We ran HSE06+BSE on AlO3Y perovskite and found that its refractive index at λ = 589 nm from the Bethe–Salpeter equation is 2.032. Measurements on it find a refractive index of 1.95 (298 K, Ce-activated).